DFT results

V2MoIr [P4/mmm]; r2SCAN+SOC; atomic volume 13.9 Å³ per atom